DFT results

dissociation of aqueous [VOF(OH)2] into H⁺ and [VO2F(OH)]⁻
functional: r²SCAN-D4/SMD//B3LYP-D4 with 12 explicit outer waters
remark: the same calculation in ωB97M-V/SMD missed its lab check; the method's mean absolute error on like measurements is 2.6 log units; a species often fell apart among outer waters
negative base-10 logarithm of the acid dissociation constant at 25 °C: 0.1